Calculated properties

## O/W(110) system after a total O₂ exposure of 2 L at T = 450 K
kinetic Monte Carlo on BEEF-vdW (VASP, hop ceiling: 10) results
oxygen coverage θO: 0.31 ML

## oxygen on a monolayer of Ru on Pt(111), after 30 L of O2 at 400 K
kinetic Monte Carlo on PET-MAD (a learned potential) results
oxygen coverage θO: 0.86 ML

## O/Ru(0001) system after a total O₂ exposure of 30 L at T = 400 K
kinetic Monte Carlo on PET-MAD (a learned potential) results
oxygen coverage θO: 0.82 ML

## oxygen on Nb(110), after 1 L of O2 at 350 K
kinetic Monte Carlo on PET-MAD (a learned potential) results
oxygen coverage θO: 0.34 ML

## oxygen on a monolayer of Pt on Ir(111), after 1000 L of O2 at 450 K
kinetic Monte Carlo on r2SCAN (our DFT code) results
oxygen coverage θO: 0.00 ML

## oxygen on a monolayer of Pd on Au(111), after 3 L of O2 at 350 K
kinetic Monte Carlo on BEEF-vdW (VASP) results
oxygen coverage θO: 0.009 ML

## oxygen on Mo(110), after 20 L of O2 at 450 K
kinetic Monte Carlo on BEEF-vdW (VASP) results
oxygen coverage θO: 0.78 ML